Calculated properties

Within DFT-r2SCAN, Cu3 Se3 Sr1 in R-3, No. 148 is found to have a mean Bader basin volume (Sr) of 18.9 Å³, a mean Bader basin volume (Cu) of 14.3 Å³ and a mean Bader basin volume (Se) of 29.7 Å³.

Within DFT-r2SCAN, Ba4 O12 Ru2 W1 in R3m, No. 160 is found to have an elastic constant (C11) of 228 GPa, an elastic constant (C12) of 74.7 GPa, an elastic constant (C13) of 65.6 GPa, an elastic constant (C33) of 171 GPa, an elastic constant (C44) of 49.0 GPa and an elastic constant (C14) of 13.2 GPa.